{"formula": "α-cristobalite SiO2(101) with 4.9 single silanols per nm²", "case": "band of the skeletal bend at N bonded to two C and Mo (mixed with the skeletal bend at Mo bonded to three N and O; torsion of CH3 bonded to N; one mode per cell) at the reacting site after the step O-H* + Mo(NMe2)4 → O-Mo(NMe2)3* + HNMe2, 1.6 nm² cell", "xc": "r²SCAN+rVV10", "remark": "not checked against measurements; the product may have lower forms; less sure, as it couples to atoms that were held", "out-of-plane IR intensity per cell [km/mol]": 3.3}
{"formula": "OH-terminated amorphous InGaZnO4 (6.9 OH nm⁻²)", "case": "band of the bend of OH bonded to two Zn (mixed with the bend of OH bonded to Ga and In; the lower in wavenumber of 2 such; one mode per cell) at the reacting site after the step O-H* + AlMe3 → O-AlMe2* + CH4, 1.2 nm² cell", "xc": "r²SCAN+rVV10", "remark": "not checked against measurements; one small patch, and a learned potential made the glass; the product may have lower forms", "out-of-plane IR intensity per cell [km/mol]": 8.4}
{"formula": "β-Si3N4(0001) surface terminated with 6.0 NH2 and 6.0 NH per nm²", "case": "band of the C-H stretch of CH bonded to two C and Ru (5 modes per cell) at the reacting site after the step N-H* + RuCp2 → N-Ru(C5H5)* + CpH, 1.5 nm² cell", "xc": "PBEsol", "remark": "not checked against measurements; the product may have lower forms", "out-of-plane IR intensity per cell [km/mol]": 4.4}
{"formula": "clean Ru(0001) surface", "case": "band of the skeletal bend at N bonded to two C and two Ru (mixed with the skeletal bend at Ru bonded to N and 9 Ru; the 3rd highest in wavenumber of 3 such; one mode per cell) at the reacting site before the step NMe2* → MeN=CH2* + H* (earlier: NMe2 is adsorbed alone), 1.0 nm² cell", "xc": "PBEsol", "remark": "not checked against measurements", "out-of-plane IR intensity per cell [km/mol]": 0.2}